DFT results

## Si_2Ge≡Ge• dangling bond with added F, near the SiO2/relaxed Si0.75Ge0.25(001) interface, d_int = 0.9 Å (in Si0.75Ge0.25, from interface #1)
HISS results
remark: one site in one model; the site was built around H, so may be tight; a lower structure may be missing; not checked against measurements
passivation reaction energy (negative if exothermic) exchanging atoms with F2 molecules (Fermi level at mid-gap of Si0.75Ge0.25): -4.28 eV
passivation reaction energy (negative if exothermic) from HF, releasing 1/2 H2 (Fermi level at mid-gap of Si0.75Ge0.25): -1.24 eV